DFT results

missing O atom with N added, near the boundary of amorphous Al2O3 on amorphous InGa3Zn2O8, within non-crystalline Al2O3, 0.4 Å from interface no. 2
functional: TASK
remark: one site in one model; the defect moves or rebonds away from this site; includes a wider rearrangement of the stack; an unsure charge correction; the same calculation in HSE06 missed its lab check
Et − Ev (+5/+4), a-InGa3Zn2O8: 0.92 eV

O-site C with added H close to the a-HfO2/a-InGa3Zn2O8 interface, within non-crystalline InGa3Zn2O8, 1.9 Å from interface no. 1
functional: HISS
remark: one site in one model; one charge is only metastable; the passivant doesn't stay bonded at the defect; includes a wider rearrangement of the stack; its depth differs with its charge; the same calculation in HSE06 missed its lab check
Et − Ev (+5/+4), a-InGa3Zn2O8: 5.93 eV